Calculated properties

Formula; Symmetry; Theory; Mean atomic volume [Å3/atom]
CaCo4O8; R-3m; PBE; 11.7
cubic cobalt cadmium oxide Co₅CdO₈; F4̄3m, No. 216; PBE+U; 10.2